## dicalcium aluminate (Ima2, No. 46), wavelength: 193, thickness: 2000, diameter: 80, bias: 5, gap: HSE06, bands: semilocal, electron mobility: 18
a photodiode's simulation (drift-diffusion from r2SCAN and HSE06, with an input set by hand) results
remark: with an input set by hand
photodiode f_3dB: 1.92 GHz
quantum efficiency under 193 nm illumination: 100 %
efficiency-bandwidth product: 1.92 GHz
saturation current density J_sat: 228.0 A/cm²

## ZrSnGe (Cmcm, No. 63)
Ziman's formula (on r2SCAN's electron-phonon coupling, with PBEsol's spin-orbit correction) results
phonon-limited TCR at room temperature (r2SCAN, including any SOC correction): 0.358 % per K

## ordered ZnSe0.25S0.75 (I-42m, No. 121)
HSE results
calculated band gap E_g: 3.09 eV

## SmIn2Bi (P4/mmm)
r²SCAN results
mean atomic volume: 27.2 Å3/atom

## ZrMo7 (P4/mmm, No. 123)
r²SCAN results
calculated band gap E_g: 0.00 eV

## NaYMnWO6 (P2_1, No. 4)
r2SCAN+U results
lowest zone-centre optical mode frequency: 88 cm⁻¹

## Mn2FeAl3 (P4/mmm), (103) surface
r²SCAN results
surface energy: 1.59 J/m2

## beta-KSiH3 (Pnma)
HSE results
calculated smallest valence-to-conduction band separation at the same k-point: 3.30 eV
ρ: 1.42 g/cm^3
E_compound − E_competing phases: 32 meV atom⁻¹

## CdZnSn2As4 (I-4, No. 82), temperature: 300, mass of: Cd, mass: 64.4
Boltzmann equation in r2SCAN+rVV10, with Cd's mass set to 64.4 results
relative coherence contribution to the lattice thermal conductivity at room temperature (BTE, r2SCAN, one element's mass changed): 1.11 %
4-phonon to total scattering rate ratio τ_4ph⁻¹/τ_tot⁻¹ for heat-carrying modes with one element's mass rescaled (phonon BTE, r2SCAN, 300 K): 15.5 %
mean free path Λ_50 at which the normalized cumulative κ_lat reaches 0.5 (r²SCAN BTE, one element's mass modified, T = 300 K): 230.6 nm
r2SCAN phonon thermal conductivity in the a direction at room temperature from Boltzmann transport theory with one element's mass artificially altered: 12.53 W m-1 K-1
r2SCAN lattice thermal conductivity κ_lat in the b direction at room temperature from the Boltzmann transport equation with one element's mass altered: 12.53 W m-1 K-1
phonon thermal conductivity in the c direction at room temperature from the BTE with r2SCAN force constants and one element assigned a different mass: 12.94 W m-1 K-1

## NiSnBr6 (P-31c, No. 163)
r2SCAN+rVV10 results
mean free path above which phonons carry half of the heat at room temperature (Boltzmann transport, r²SCAN): 26.7 nm
four-phonon scattering fraction for heat-carrying modes at room temperature from the Boltzmann transport equation with r2SCAN: 7.6 %

## ZrSn2Se4 (Pbam, No. 55), (110) surface plane
r2SCAN+rVV10 results
surface energy: 0.19 J/m2

## gamma2-Mn5Al8, (10-11) surface plane
r²SCAN results
surface energy: 1.35 J/m2